Computed values

Crystal	Case	Functional	Remark	Ground-state partial charge on Ru from Bader analysis [e]	Atoms-in-molecules (AIM) charge on Ru with the core vacancy present and its charge counted [e]	max–min spread in initial-state Ru 3d5/2 chemical shifts among like atoms [eV]
Ru(0001) with one hcp-bound O atom per four top-layer Ru atoms (2×2 periodicity)	surface Ru atom (bonded to O and 9 Ru, and to C of the adsorbate; 1.0 Å below the adsorbate-free surface's top heavy atom; one of 2 alike) beside reacted ZnEt2 (split into C2H5Zn (on Ru) and C2H5 (on Ru)), surface concentration Γ = 0.57 nm⁻²	r2SCAN on r2SCAN+rVV10 geometries	other products may be lower	0.31	-0.02	0.08